* Rb₂GeSeTe (P2₁/m), using the K₂GeSeTe cell parameters: PBEsol (remark: without LO-TO splitting) highest optical phonon frequency at Γ 263 cm^-1
* Nb6Pt3CuNi2 (C2/m): PBEsol (remark: without LO-TO splitting) highest optical phonon frequency at Γ 269 cm^-1